At the r²SCAN+rVV10 level, AlVS4 (space group I222) shows a ΔHf of -0.89 eV atom⁻¹. At the r²SCAN+U level, AgCuO2 (space group C2/m, No. 12) shows a ΔHf of -0.47 eV atom⁻¹. According to r²SCAN, GaZr4N3 (space group P6_3/mmc, No. 194) has a ΔHf of -1.61 eV atom⁻¹. At the r²SCAN level, Li2CuTaTe4 (space group P-42m, No. 111) shows a ΔHf of -0.64 eV atom⁻¹. According to r²SCAN+rVV10, Sn3AsTe2 (space group P-3m1, No. 164) has a ΔHf of -0.19 eV atom⁻¹. According to r²SCAN, Ca3Al4 (space group Immm) has a ΔHf of -0.27 eV atom⁻¹. According to r²SCAN, BeAl2Ta2O9 (space group Cc, No. 9) has a ΔHf of -3.11 eV atom⁻¹. According to r²SCAN+rVV10, Tl2CaTe2 (space group R-3m, No. 166) has a ΔHf of -0.94 eV atom⁻¹. At the r²SCAN level, K6Na6WO6 (space group R-3, No. 148) shows a ΔHf of -1.27 eV atom⁻¹. According to HSE, KCaVO4 (space group Cmcm, No. 63) has a ΔHf of -2.69 eV atom⁻¹. At the r²SCAN level, LiMgAlF6 (space group P312, No. 149) shows a ΔHf of -3.71 eV atom⁻¹. At the r²SCAN+U level, Li3UF6 (space group P2_1/m, No. 11) shows a ΔHf of -3.47 eV atom⁻¹. According to r²SCAN, CaBi3Ge3Sb5O24 (space group P3, No. 143) has a ΔHf of -1.72 eV atom⁻¹. At the r²SCAN level, In3SbTe2 (space group Immm) shows a ΔHf of -0.32 eV atom⁻¹. At the r²SCAN level, AuAlTe2 (space group I-42d, No. 122) shows a ΔHf of -0.35 eV atom⁻¹. At the r²SCAN level, Bi3Al5O12 (space group Ia-3d) shows a ΔHf of -2.52 eV atom⁻¹. According to r²SCAN+U, wolframite-type nickel tungstate has a ΔHf of -1.94 eV atom⁻¹. In the lab, it shows a formation enthalpy of -270.9 kcal/mol (298 K). According to r²SCAN, Tm2BeB3C2 (space group Pmc2_1, No. 26) has a ΔHf of -0.57 eV atom⁻¹. According to r²SCAN, GdMnNi2Sb2 (space group I-42d, No. 122) has a ΔHf of -0.56 eV atom⁻¹. At the GGA-PBEsol level, Li7MgCu4Ge4 (space group P-43m) shows a ΔHf of -0.32 eV atom⁻¹. At the r²SCAN+D4 level, LiAuSe (space group P4/nmm, No. 129) shows a ΔHf of -0.48 eV atom⁻¹. According to r²SCAN+rVV10, Cs2RbVTe4 (space group Pnma, No. 62) has a ΔHf of -0.96 eV atom⁻¹. According to r²SCAN, Li6SnGe (space group P4/mmm) has a ΔHf of -0.38 eV atom⁻¹. At the r²SCAN level, Ru2B3 (space group R-3m, No. 166) shows a ΔHf of -0.27 eV atom⁻¹.